When the (010) surface of Hf6C5O (C2/m) (14.6 Å film) is calculated with PBEsol, the theoretical band gap is 0.00 eV.